Calculated properties

formula, system, theory, remark, isotropic ²⁷Al HFCC [MHz], ²⁷Al dipolar hyperfine coupling b (A_∥ = a_iso + 2b) [MHz]
alpha-Al2O3, "pair made of a substitutional Mg impurity at the Al site and a substitutional Ge impurity at the Al site, charge +1, spin 1/2, about C1 symmetry, nucleus: Al with 6 O at 1.79 to 2.22 Å, 2.22 Å from the atom with the most spin", hybrid DFT (HSE06), "HSE06, which gave the structure, may spread the hole too far; the isotropic part lacks core polarization", -18.0, 1.17
2H-AlN, "substitutional Hf impurity at the Al site, charge 0, spin 1/2, about Cs symmetry, nucleus: Al with 4 N at 1.87 to 1.90 Å, 5.27 Å from the atom with the most spin", r²SCAN on HSE06 geometries, the isotropic part lacks core polarization, 19.4, 1.00